TaSi₄CGe₄ (Cm, monoclinic) by PET-MAD-S 1.6 (machine-learned potential) → bulk modulus B_0 88 GPa
MgZnS₂ (R3m, rhombohedral) by MACE-MPA-0 (machine-learned potential) → bulk modulus B_0 63 GPa
GeSi₇C₈ (Pm, monoclinic) by GGA-PBEsol → bulk modulus B_0 218 GPa
Th₃Al₂ (P4/mbm, tetragonal) by GGA-PBEsol → bulk modulus B_0 70 GPa
IrSn2 (Fm-3m) by GGA-PBE → bulk modulus B_0 113 GPa
body-centered cubic tantalum by DFT-LDA → bulk modulus B_0 218 GPa [measured: bulk modulus 200 GPa (bcc)]
Zn3CdS3Se (Amm2) by r²SCAN → bulk modulus B_0 69 GPa
Ni₂AgSn (Fm-3m, cubic) by MACE-MPA-0 (machine-learned potential) → bulk modulus B_0 132 GPa
Nb₃AsP₂ (Cm, monoclinic), 25% unlike-species pairs, Cm ordering by PET-MAD-S 1.6 (machine-learned potential) → bulk modulus B_0 165 GPa
Ta₅NbN₃ (Cm, monoclinic) by MACE-MPA-0 (machine-learned potential) → bulk modulus B_0 298 GPa
ZrCr₃N₄ (Cmmm, orthorhombic) by PET-OMat-S (machine-learned potential) (remark: not the ground state) → bulk modulus B_0 209 GPa
CuAu-ordered InGaSb₂ by MACE-MPA-0 (machine-learned potential) → bulk modulus B_0 45 GPa